DFT results

## low-density amorphous InGaZnO$_4$ (5.53 g/cm³), O atom (neighbours Ga at 1.84 Å (which has 4 O), Ga at 1.84 Å (4 O), Zn at 1.93 Å (4 O)), pristine structure from quench run 3, 1 eV line broadening, absolute energy scale set by the measured peak of ZnO
r2SCAN with a full core hole results
remark: such values missed their lab check; a learned potential made the glass
O K-edge absorption onset at a cross section of 0.25 Mb: 532.48 eV
center of mass of the O K-edge XAS spectrum between 528 and 548 eV: 538.89 eV
O K-edge XANES peak energy (peak 1 of 4): 535.0 eV
O K-edge XAS peak position (peak 2 of 4): 538.3 eV
O K-edge absorption peak energy (3rd of 4 peaks): 541.9 eV
O K-edge NEXAFS peak position (4th of 4): 545.6 eV